Simulation summary

MoTcB [Cmcm] was studied in r2SCAN, where its density equals 9.70 g/cm³, its energy above competing phases equals 99 meV/atom, its cohesive energy equals 6.31 eV/atom and its states at Fermi level equals 0.64 per eV per atom. Na4Ca2MgSi2N6 [C2/m] was studied in r2SCAN, where its density equals 2.94 g/cm³, its energy above competing phases equals 68 meV/atom and its cohesive energy equals 4.06 eV/atom. In experiments on Zr0.5Ti0.5O2 (orthorhombic, Pbcn), the density is 5.06 g/cm³. ordered Zr0.5Ti0.5O2 [P2/c] was studied in r2SCAN+U, where its density equals 5.28 g/cm³. Within r2SCAN, BaMn2O4 [Pbcn] is found to have a density of 5.24 g/cm³, an energy above competing phases of 3 meV/atom and a cohesive energy of 5.25 eV/atom. Sr4GaSn3 [Pmm2] was studied in r2SCAN+rVV10, where its density equals 4.81 g/cm³, its energy above competing phases equals 15 meV/atom, its cohesive energy equals 3.41 eV/atom and its states at Fermi level equals 0.27 per eV per atom. NaLiTe [Pnma] was studied in vdW-DF-cx, where its density equals 3.55 g/cm³ and its energy above competing phases equals -32 meV/atom. Rh3Sn [P63/mmc] was studied in r2SCAN, where its density equals 11.72 g/cm³, its energy above competing phases equals 20 meV/atom, its cohesive energy equals 5.13 eV/atom and its states at Fermi level equals 0.79 per eV per atom. Within r2SCAN+U, SrCaCrNbO6 [Pc] is found to have a density of 5.15 g/cm³ and an energy above competing phases of 13 meV/atom. Within optB86b-vdW, PbPt2Te3 [P-3m1] is found to have a density of 10.42 g/cm³, an energy above competing phases of -11 meV/atom and a states at Fermi level of 0.52 per eV per atom. Within r2SCAN, BaNi2F6 [Pnma] is found to have a density of 4.91 g/cm³, an energy above competing phases of 33 meV/atom and a cohesive energy of 4.74 eV/atom. Within rev-vdW-DF2, ZnInAsTe [R3m] is found to have a density of 5.47 g/cm³ and an energy above competing phases of 9 meV/atom. Within r2SCAN, KAu3Sn3 [Pmmn] is found to have a density of 9.62 g/cm³, an energy above competing phases of -9 meV/atom, a cohesive energy of 3.26 eV/atom and a states at Fermi level of 0.35 per eV per atom.